Simulation summary

OH-covered SiO2 (101) surface (α-cristobalite model) with 4.9 (Si-O)3Si-OH groups per nm², etch step (*CH2)2(*O)SiF + H(g) → (*CH2)(*O)SiHF + *CH2• (H• breaking the Si-C back bond, from the Si side; CH2 in place of two of the site's O neighbours), A = 1.63 nm² per surface cell by RPBE//r2SCAN+rVV10 (remark: not checked against measurements) => pre-reaction adsorption energy, negative for a bound state 0.07 eV, reaction energy ΔEr from the isolated reactants to the product 0.46 eV